Computed values

DFT (LDA) gives Cd2SSe in I2_12_12_1, no. 24 (-1% isotropic strain within the (001) plane) a conduction-band effective mass of 0.06 m0.